Simulation summary

[r2SCAN] a-InGaZnO₄ obtained at a quenching rate of 3 K ps⁻¹, O atom (bonded to 1 In, 1 Ga and 2 Zn; 3.22 Å from the defect) at an O vacancy holding one H (charge +1; as H on metal; the missing O was bonded to 1 In, 1 Ga and 2 Zn; nearest metals Zn at 1.8 Å, In at 2.2 Å, Zn at 2.3 Å, Zn at 3.0 Å and Ga at 3.1 Å) (remark: such values missed their lab check; a learned potential made the glass): quadrupole coupling C_Q of ¹⁷O = 2.35 MHz, field-gradient asymmetry η = 0.42